Computed values

CsCuC2 in P4/mmm, on the lattice of RbCuC2 by SG4 => average electronic part of the relative permittivity 4.061, orientationally averaged refractive index in the long-wavelength limit 2.015
Ca$_2$H$_2$O$_2$ClBr in P3m1, No. 156, on the lattice of Pb2H2O2ClBr by PBEsol (remark: without LO-TO splitting) => highest Γ-point phonon frequency 3603 cm-1
CaAgCu$_4$ in F$\bar{4}$3m, No. 216 by HISS+SOC => theoretical E$_g$ 0.00 eV
BaSrMg$_3$O$_5$ in Imm2, No. 44 by LDA => hole effective mass m$_h$* harmonically averaged over directions 0.800 m₀
L12 TaRh$_3$, +2.4% uniaxial strain along [001], other dimensions held by HSE06 (remark: without LO-TO splitting) => highest Γ-point phonon frequency 233 cm-1
CaMgYWO$_6$ in Cm, No. 8 by PBEsol => cell volume per atom 12.4 Å^3/atom
TaGe in P3m1 by HSE06 => theoretical E$_g$ 0.00 eV
Hf$_3$ZrB$_4$ in Cm, No. 8 by MACE-MPA-0 (machine-learned potential) => formation enthalpy -0.74 eV per atom
HfNbCSi in Pmn2$_1$, No. 31 by optB88-vdW => theoretical E$_g$ 0.00 eV
PtAl7 in Fm-3m by EAM (force field) => cell volume per atom 15.7 Å^3/atom
AgBiOSe in P4/nmm by optB86b-vdW => CBM effective mass 0.13 m₀
CdZn$_2$SSe$_2$ in Cm, No. 8, +1% uniaxial strain along [100] by r²SCAN (remark: without LO-TO splitting) => highest Γ-point phonon frequency 295 cm-1